formula  symmetry  system  theory  remark  result
amorphous InGaZnO₄ with 6.9 OH/nm²  -  band of the umbrella of CH3 bonded to Al (2 modes per cell) at the reacting site before the step O-H* + O-AlMe2* → (O)2AlMe* + CH4 (earlier: AlMe3 monomer binds at O-H and loses Me as CH4), cell area 1.2 nm²  rev-vdW-DF2  such values missed their lab check in r2SCAN+rVV10; one small patch, and a learned potential made the glass  harmonic wavenumber (intensity-weighted mean) 1164 cm-1
reaction Sc(N(CH3)2)3(g) + SiHCl3(g) → ScSi(s) + 14/5 CH3NCH2(g) + 1/5 HCN(g) + 1/2 H2(g) + 1/5 CH4(g) + 3 HCl(g)  -  -  ωB97M(2) with measured sublimation enthalpies and rev-vdW-DF2's formation energy of the solid  the same calculation in ωB97M-V missed its lab check  reaction enthalpy at 298 K 4.45 eV
elementary step CH₃CH(CH₃)OH* → CH₃C(CH₃)OH* + H* on Cl-covered Ir(111) with 7.8 preadsorbed Cl atoms per nm²  -  surface cell area 1.03 nm²  harmonic transition-state theory on RPBE//rev-vdW-DF2  the barrier may be too high, as the path starts above the reactants' lowest state; the search may have missed a lower arrangement of the layer; the barrier may be too low, as DFT didn't follow the whole path; any barrier to entering the layer is left out; may be too fast, as any rise to the separated fragments isn't counted  log10 of the reaction probability per collision from the gas (300 °C, if the layer doesn't block it) -18.4
initially bare 4H-SiC(11-20), after adsorbing 11.2 HCl per nm²  -  1.07 nm² cell  r2SCAN+rVV10  a rebuilt layer, which a real surface needn't reach  number of broken back bonds in the cell 4
a Si dangling bond (backed by two Si and one O) near the interface of SiO2 on Si(001)  -  1.2 Å into the Si from interface 1, total charge 0, reaction: Si-Cl + H2O → Si-OH + HCl  HSE06  one path at one site in one model; an end point may not be fully relaxed; not checked against measurements  forward barrier 1.29 eV; reverse barrier 0.12 eV; reaction energy (final less initial state) 1.17 eV
the reactant complex of the gas-phase protolysis ZrCl4 + CH3CH2OH → Zr(CH3CH2O)Cl3 + HCl  -  singlet  PBE0-D3(BJ)//ωB97X-D3(BJ)  not checked against measurements  enthalpy at 298 K relative to the separated reactants -76.7 kJ/mol
α-alumina  R3̄c, No. 167  N_O-Hf_Al, charge +1, spin 1/2, about C1 symmetry, nucleus: N with 3 Al at 1.91 to 2.06 Å and 1 Hf at 2.16 Å, part of the defect and with the most spin  PBEsol on HSE06 geometries  -  isotropic ¹⁴N hyperfine coupling a 18.0 MHz; axial ¹⁴N hyperfine coupling b (A∥ = a + 2b) 33.5 MHz; quadrupole coupling eQVzz/h of ¹⁴N 5.26 MHz; net spin on the atom (in its Voronoi cell) 0.723 electrons
diamond cubic Si  Fd-3m  Zn on Si's site, charge -2  r2SCAN + T-matrix  not checked against measurements  lowest resonant phonon-scattering frequency (sharp or broad, from the scattering phase shifts) 3.1 THz
aluminum nitride  -  V_Al-Hf_Al, charge state -2  r2SCAN  -  Bader charge of N (one atom 3.4 Å from the defect's centre) -2.28 e; Bader charge of Al (mean over 2 atoms 4.0 Å from the defect's centre) 2.40 e; Bader charge of N (one atom 4.2 Å from the defect's centre) -2.40 e; Bader charge of Al (mean over 2 atoms 4.2 Å from the defect's centre) 2.39 e
Si-O bond breaking by HF₂⁻(aq) in SiO₂ modeled as a SiF₃-OSiH₃ cluster  -  3 extra explicit H2O, [etchant] = 1 M, associative pathway  ωB97M-V/C-PCM//B3LYP-D4  this method missed its lab check; the change with temperature is unreliable  log10 of the Eyring rate per bond in s⁻¹ (80 °C, 1 mol/L of etchant) 7.8
single layer of NbOI₂-type NbOCl₂  -  uniaxially strained by +4% along the halide-bridged axis, chain direction fixed, relaxation started from a polar structure  r2SCAN+rVV10  not checked against measurements  lattice constant along the metal-oxygen chain axis 3.866 Å; lattice constant along the halogen-bridged axis 6.947 Å; thickness between its outer atomic planes 3.86 Å; metal dimerization (long minus short metal-metal distance across the halogen bridges) 0.928 Å; in-plane 2D polarization 134 pC/m; effective charge of a metal atom over its polar displacement 9.8 e
Au substituted at the Ta position in non-crystalline TaB₂  -  mean value over the sites sampled  r2SCAN  not checked against measurements; a learned potential made the glass; some hops end in hardly any well; some hops differ from the host atom's; only 2 sites gave a value; sites were chosen for an easy hop of the host's atom  activation energy of the vacancy hop relative to Ta's own (barrier difference less binding) -2.30 eV